First-principles data

With r²SCAN on r²SCAN+rVV10 geometries, we obtain for a surface Hf atom (bonded to 5 O and N, and to O of the adsorbate; 1.3 Å below the adsorbate-free surface's top heavy atom) beside intact adsorbed acetic acid on aminated monoclinic HfO2(001), with 3.8 bridging NH2 and 3.8 bridging OH per nm² (coverage 0.95 per nm²) (remark: the surface is metastable, as it has a lower form; at best metastable, as a reacted form is lower; a bond of the surface opens) an atoms-in-molecules (AIM) charge on Hf in the ground state of 2.61 e and a Bader charge of Hf with the core hole (hole charge included) of 2.75 e.